Computed values

compound  system  method  remark  result
α-cristobalite SiO2(101) with 4.9 single silanols per nm²  reaction O-Hf(C5H5)(NMe2)(OH)* + H2O → O-Hf(C5H5)(OH)2* + HNMe2 (co-reactant's ligand exchange; following O-H* + HfCp(NMe2)3 → O-Hf(C5H5)(NMe2)2* + HNMe2 and then O-Hf(C5H5)(NMe2)2* + H2O → O-Hf(C5H5)(NMe2)(OH)* + HNMe2; the grafted Hf is bonded to one O of the surface), 1.63 nm² cell  transition-state theory on rev-vdW-DF2//r2SCAN+rVV10  r2SCAN+rVV10 missed its lab check on barriers  log10 of the rate constant of crossing the barrier in s⁻¹ (from the adsorbed state, 300 °C) 8.9; log10 of the rate constant of crossing the barrier in s⁻¹ (from the adsorbed state, 400 °C) 9.2
Si0.5Ge0.5(100)-(2×1), with one H on each dimer atom  reaction Si-H* + WF6 → Si-WF5* + HF (ligand exchange on a hydrogen-ended surface), 1.22 nm² cell  transition-state theory on rev-vdW-DF2//r2SCAN+rVV10  not checked against measurements; a higher saddle may lie on the way; one random arrangement of the alloy  log10 of the rate constant of crossing the barrier in s⁻¹ (from the adsorbed state, 300 °C) -2.7; log10 of the rate constant of crossing the barrier in s⁻¹ (from the adsorbed state, 400 °C) -0.5
otherwise H-terminated 4H-SiC(000-1) with bilayer steps  reaction C3H8(g) → CH(CH3)2* + H* (dissociative adsorption; CH(CH3)2 goes to the Si atom and H to the C atom) at an atom of a step's edge and a top atom bonded to it (bare Si and bare C), 2.62 nm² cell  transition-state theory on r2SCAN+rVV10  this method missed its lab check on barriers  log10 of the rate constant of crossing the barrier in s⁻¹ (from the adsorbed state, 1100 °C) 7.8
bare silicon (001) wafer surface, 2×1 reconstructed  reaction SiH2(g) → SiH2* (addition to dangling bonds; the Si atom bridges the two sites) at neighbouring atoms of two dimers in one row (bare Si and bare Si), 2.36 nm² cell  transition-state theory on RPBE//r2SCAN+rVV10  r2SCAN+rVV10 missed its lab check on barriers; a lower path may exist; a state with two lone dangling bonds may have a lower, spin-polarized form  log10 of the rate constant of crossing the barrier in s⁻¹ (from the adsorbed state, 400 °C) 5.2; log10 of the rate constant of crossing the barrier in s⁻¹ (from the adsorbed state, 600 °C) 7.0; log10 of the rate constant of crossing the barrier in s⁻¹ (from the adsorbed state, 800 °C) 8.1; log10 of the rate constant of crossing the barrier in s⁻¹ (from the adsorbed state, 1000 °C) 8.9
β-Si3N4(0001) with 6.0 NH2 and 6.0 NH per nm²  reaction N-H* + Ti(NMe2)4 → N-Ti(NMe2)3* + HNMe2 (first ligand exchange), 1.50 nm² cell  transition-state theory on ωB97M-V//r2SCAN+rVV10  r2SCAN+rVV10 missed its lab check on barriers  log10 of the rate constant of crossing the barrier in s⁻¹ (from the adsorbed state, 100 °C) -4.2; log10 of the rate constant of crossing the barrier in s⁻¹ (from the adsorbed state, 200 °C) -0.6; log10 of the rate constant of crossing the barrier in s⁻¹ (from the adsorbed state, 300 °C) 1.7; log10 of the rate constant of crossing the barrier in s⁻¹ (from the adsorbed state, 400 °C) 3.4
otherwise clean Si(001)-2×1 with one Sn atom in the nearest like top site not bonded to the site  reaction H* + H* → H2(g) (recombinative desorption) at neighbouring atoms of two dimers in one row (Si-H and Si-H), 2.36 nm² cell  transition-state theory on HSE06-D3(BJ)//r2SCAN+rVV10  r2SCAN+rVV10 missed its lab check on barriers; a bare dimer is flat rather than buckled in some state  log10 of the rate constant of crossing the barrier in s⁻¹ (400 °C) -2.2; log10 of the rate constant of crossing the barrier in s⁻¹ (600 °C) 1.6; log10 of the rate constant of crossing the barrier in s⁻¹ (800 °C) 3.9; log10 of the rate constant of crossing the barrier in s⁻¹ (1000 °C) 5.6
clean Si(001)-(2×1) surface with a nearby As atom in the nearest equivalent top site without a bond to the reaction site  reaction Si2H6(g) → Si2H5* + H* (dissociative adsorption) at the two atoms of one dimer (bare Si and bare Si), 2.36 nm² cell  transition-state theory on r2SCAN+rVV10  this method missed its lab check on barriers  log10 of the rate constant of crossing the barrier in s⁻¹ (from the adsorbed state, 800 °C) 10.8; log10 of the rate constant of crossing the barrier in s⁻¹ (from the adsorbed state, 1000 °C) 10.9
Ru(0001) with 1.0 F per nm² on its terrace  etch step *RuO2 + *F → RuO2F(g) (the Ru is an adatom, and takes F from the terrace), 1.01 nm² cell  transition-state theory on r2SCAN+rVV10  not checked against measurements; a higher saddle may lie on the way; a structure isn't fully relaxed; the products lie above the transition state  log10 of the rate constant of crossing the barrier in s⁻¹ (25 °C) 4.2; log10 of the rate constant of crossing the barrier in s⁻¹ (250 °C) 7.8; log10 of the rate constant of crossing the barrier in s⁻¹ (600 °C) 9.6
hydrogen-passivated germanium (110) surface outside the reaction site  reaction CH3* + H* → CH4(g) (recombinative desorption) at two bonded surface atoms (Ge-CH3 and Ge-H), 1.36 nm² cell  transition-state theory on rev-vdW-DF2//r2SCAN+rVV10  r2SCAN+rVV10 missed its lab check on barriers; a higher saddle may lie on the way; the surface rearranged as it relaxed  log10 of the rate constant of crossing the barrier in s⁻¹ (300 °C) -6.1; log10 of the rate constant of crossing the barrier in s⁻¹ (400 °C) -3.2; log10 of the rate constant of crossing the barrier in s⁻¹ (500 °C) -1.0
bare Ir(111)  reaction NMe2* → MeN=CH2* + H* (ligand's decomposition on a metal; following HNMe2 → NMe2* + H), 1.02 nm² cell  transition-state theory on r2SCAN+rVV10  -  log10 of the rate constant of crossing the barrier in s⁻¹ (100 °C) 8.7; log10 of the rate constant of crossing the barrier in s⁻¹ (200 °C) 9.5; log10 of the rate constant of crossing the barrier in s⁻¹ (300 °C) 10.1; log10 of the rate constant of crossing the barrier in s⁻¹ (400 °C) 10.5
unpassivated clean GaN(10-10) surface  reaction Si (adatom) + Ga (top layer) → Si (top layer) + Ga (adatom) (an adatom's exchange into the top layer), 1.32 nm² cell  transition-state theory on HSE06-D3(BJ)//r2SCAN+rVV10  not checked against measurements  log10 of the rate constant of crossing the barrier in s⁻¹ (700 °C) 6.8; log10 of the rate constant of crossing the barrier in s⁻¹ (900 °C) 7.6; log10 of the rate constant of crossing the barrier in s⁻¹ (1100 °C) 8.2
clean (10-10)-oriented slab of wurtzite ZnO  ligand transfer O* + COCl2 → O-COCl* + Cl*, which hands Cl to a top Zn atom (originally bonded to 3 O), 1.34 nm² cell  transition-state theory on rev-vdW-DF2//r2SCAN+rVV10  not checked against measurements  log10 of the rate constant of crossing the barrier in s⁻¹ (from the adsorbed state, 150 °C) 11.5; log10 of the rate constant of crossing the barrier in s⁻¹ (from the adsorbed state, 250 °C) 11.6; log10 of the rate constant of crossing the barrier in s⁻¹ (from the adsorbed state, 350 °C) 11.7
Nb(110) with 0.8 Cl per nm² on its terrace  etch step *NbCl + *Cl → NbCl2(g) (the Nb is an adatom, and takes Cl from the terrace), 1.23 nm² cell  transition-state theory on rev-vdW-DF2//r2SCAN+rVV10  not checked against measurements; its electronic state is in doubt; the products lie above the transition state  log10 of the rate constant of crossing the barrier in s⁻¹ (25 °C) 5.4; log10 of the rate constant of crossing the barrier in s⁻¹ (250 °C) 8.6; log10 of the rate constant of crossing the barrier in s⁻¹ (600 °C) 10.3
GaN(000-1):H  reaction Mg(C5H5)2(g) + H* → MgC5H5* + C5H6(g) (exchange with a surface group; the molecule's C atom bonds to the surface group's H atom, and the rest of the molecule stays on the surface) at a surface N atom, H on three top atoms in four, 1.05 nm² cell  transition-state theory on ωB97M-V//r2SCAN+rVV10  not checked against measurements; a lower path may exist  log10 of the rate constant of crossing the barrier in s⁻¹ (from an intermediate, 700 °C) 4.3; log10 of the rate constant of crossing the barrier in s⁻¹ (from an intermediate, 900 °C) 5.7; log10 of the rate constant of crossing the barrier in s⁻¹ (from an intermediate, 1100 °C) 6.7
unpassivated clean GaSb(110) surface  reaction P (adatom) + Sb (top layer) → P (top layer) + Sb (adatom) (an adatom's exchange into the top layer), 1.58 nm² cell  transition-state theory on r2SCAN+rVV10  not checked against measurements; a lower path may exist  log10 of the rate constant of crossing the barrier in s⁻¹ (400 °C) 8.5; log10 of the rate constant of crossing the barrier in s⁻¹ (550 °C) 9.2; log10 of the rate constant of crossing the barrier in s⁻¹ (700 °C) 9.7
unpassivated clean AlN(10-10) surface  reaction AlCl3(g) → AlCl2* + Cl* (dissociative adsorption; AlCl2 goes to the N atom and Cl to the Al atom) at two bonded surface atoms (bare Al and bare N), 1.23 nm² cell  transition-state theory on ωB97M-V//r2SCAN+rVV10  r2SCAN+rVV10 missed its lab check on barriers  log10 of the rate constant of crossing the barrier in s⁻¹ (from the adsorbed state, 1100 °C) 11.5; log10 of the rate constant of crossing the barrier in s⁻¹ (from the adsorbed state, 1350 °C) 11.7; log10 of the rate constant of crossing the barrier in s⁻¹ (from the adsorbed state, 1600 °C) 11.8
H-covered InN(0001)  reaction Mg(C5H5)2(g) + H* → MgC5H5* + C5H6(g) (exchange with a surface group; the molecule's C atom bonds to the surface group's H atom, and the rest of the molecule stays on the surface) at a surface In atom, H on three top atoms in four, 1.30 nm² cell  transition-state theory on rev-vdW-DF2//r2SCAN+rVV10  not checked against measurements  log10 of the rate constant of crossing the barrier in s⁻¹ (from an intermediate, 400 °C) 5.5; log10 of the rate constant of crossing the barrier in s⁻¹ (from an intermediate, 550 °C) 6.9; log10 of the rate constant of crossing the barrier in s⁻¹ (from an intermediate, 700 °C) 8.0
amorphous HfO₂ surface with 6.7 OH nm⁻²  etch step *Hf + *OH + HF(g) + H2O(g) → *Hf-F + H2O(g) + H2O(g) (HF turning OH into H2O, with H2O as the proton's relay), 1.19 nm² cell  transition-state theory on RPBE//r2SCAN+rVV10  not checked against measurements; one patch of a glass that a learned potential made; the barrier may be largely the molecule's release from another site; the products lie above the transition state  log10 of the rate constant of crossing the barrier in s⁻¹ (from the adsorbed state, 25 °C) 6.7; log10 of the rate constant of crossing the barrier in s⁻¹ (from the adsorbed state, 250 °C) 9.2; log10 of the rate constant of crossing the barrier in s⁻¹ (from the adsorbed state, 600 °C) 10.5
otherwise clean In0.5Ga0.5As(110)  reaction CH3* + H* → CH4(g) (recombinative desorption) at two bonded surface atoms (Ga-CH3 and As-H), 1.46 nm² cell  transition-state theory on HSE06-D3(BJ)//r2SCAN+rVV10  r2SCAN+rVV10 missed its lab check on barriers; a higher saddle may lie on the way; one random arrangement of the alloy  log10 of the rate constant of crossing the barrier in s⁻¹ (400 °C) 1.5; log10 of the rate constant of crossing the barrier in s⁻¹ (550 °C) 3.6; log10 of the rate constant of crossing the barrier in s⁻¹ (700 °C) 5.1
hydroxylated anatase TiO₂(001) surface with a terminal OH density of 4.7 nm⁻²  reaction O-H* + (O)2TiCl2* → (O)3TiCl* + HCl (later ligand exchange; following O-H* + TiCl4 → O-TiCl3* + HCl and then O-H* + O-TiCl3* → (O)2TiCl2* + HCl; the grafted Ti is bonded to two O of the surface), 1.28 nm² cell  transition-state theory on ωB97M-V//r2SCAN+rVV10  r2SCAN+rVV10 missed its lab check on barriers; may be largely strain  log10 of the rate constant of crossing the barrier in s⁻¹ (100 °C) -5.1; log10 of the rate constant of crossing the barrier in s⁻¹ (200 °C) -1.7; log10 of the rate constant of crossing the barrier in s⁻¹ (300 °C) 0.6; log10 of the rate constant of crossing the barrier in s⁻¹ (400 °C) 2.2
hydroxylated monoclinic ZrO₂(-111) with 4.5×10¹⁴ cm⁻² bridging OH groups  reaction O-H* + Hf(NEtMe)4 → O-Hf(NEtMe)3* + HNEtMe (first ligand exchange), 1.33 nm² cell  transition-state theory on ωB97M-V//r2SCAN+rVV10  r2SCAN+rVV10 missed its lab check on barriers; crowded by its periodic images  log10 of the rate constant of crossing the barrier in s⁻¹ (from the adsorbed state, 100 °C) 9.3; log10 of the rate constant of crossing the barrier in s⁻¹ (from the adsorbed state, 200 °C) 10.0; log10 of the rate constant of crossing the barrier in s⁻¹ (from the adsorbed state, 300 °C) 10.5; log10 of the rate constant of crossing the barrier in s⁻¹ (from the adsorbed state, 400 °C) 10.9
H-terminated Si(001)-(2×1) except at the reaction site  reaction SiH2Cl2(g) → SiH2Cl* + Cl* (dissociative adsorption; SiH2Cl goes to the Si atom and Cl to the Ga atom) at the two atoms of one dimer (bare Si and bare Ga), 2.36 nm² cell  transition-state theory on HSE06-D3(BJ)//r2SCAN+rVV10  r2SCAN+rVV10 missed its lab check on barriers  log10 of the rate constant of crossing the barrier in s⁻¹ (from the adsorbed state, 800 °C) 10.1; log10 of the rate constant of crossing the barrier in s⁻¹ (from the adsorbed state, 1000 °C) 10.4
otherwise clean (001) surface of GaAs in the β2(2×4) structure  reaction AsH2* + H* → AsH* + H2(g) (elimination from an adsorbed fragment; the group's H leaves with the other site's H) at a threefold atom at the trench's edge and the dimer atom that it bears (Ga-AsH2 and As-H), 2.55 nm² cell  transition-state theory on r2SCAN+rVV10  not checked against measurements  log10 of the rate constant of crossing the barrier in s⁻¹ (400 °C) 0.4; log10 of the rate constant of crossing the barrier in s⁻¹ (550 °C) 2.9; log10 of the rate constant of crossing the barrier in s⁻¹ (700 °C) 4.6
Ta(110) whose terrace holds 3.3 Cl atoms per nm²  etch step *TaCl3 + *Cl → TaCl4(g) (the Ta is an adatom, and takes Cl from the terrace), 1.23 nm² cell  transition-state theory on rev-vdW-DF2//r2SCAN+rVV10  not checked against measurements; a structure isn't fully relaxed; its electronic state is in doubt; the products lie above the transition state  log10 of the rate constant of crossing the barrier in s⁻¹ (25 °C) -1.7; log10 of the rate constant of crossing the barrier in s⁻¹ (250 °C) 4.7; log10 of the rate constant of crossing the barrier in s⁻¹ (600 °C) 8.0